Computed values

r²SCAN predicts that BeIrFe2 in P4_2/mmc has a rigidity modulus of 85 GPa and a Young's modulus of elasticity of 225 GPa.
r²SCAN gives Sn2GaCr2V3 in I4/m a rigidity modulus of 63 GPa and a Young's modulus of elasticity of 157 GPa.
PBEsol predicts that Cu2Pd3Ni in Cmmm has a rigidity modulus of 44 GPa and a Young's modulus of elasticity of 124 GPa.
r²SCAN predicts that rock-salt calcium monoselenide has a rigidity modulus of 36 GPa and a Young's modulus of elasticity of 88 GPa.
r2SCAN+U predicts that WHfMn2O6 in P1 has a rigidity modulus of 52 GPa and a Young's modulus of elasticity of 142 GPa.
r²SCAN gives CoMn2 in I4/mmm a rigidity modulus of 92 GPa and a Young's modulus of elasticity of 221 GPa.
r²SCAN gives wurtzite aluminium arsenide a rigidity modulus of 44 GPa and a Young's modulus of elasticity of 110 GPa. Measurements on AlAs (F-43m) find a shear modulus of 44 GPa and a Young's modulus of 116 GPa.
r²SCAN predicts that In8FeMn3Cu4O20 in Pmm2 has a rigidity modulus of 47 GPa and a Young's modulus of elasticity of 128 GPa.
r²SCAN predicts that marcasite-type cobalt diarsenide has a rigidity modulus of 101 GPa and a Young's modulus of elasticity of 244 GPa.
r²SCAN gives Al3GaNi2O8 in C222_1 a rigidity modulus of 111 GPa and a Young's modulus of elasticity of 287 GPa.
r2SCAN+rVV10 gives ScGeSeF5 in Imma a rigidity modulus of 34 GPa and a Young's modulus of elasticity of 83 GPa.
r²SCAN predicts that V3Mg2S5 in P-3m1 has a rigidity modulus of 62 GPa and a Young's modulus of elasticity of 151 GPa.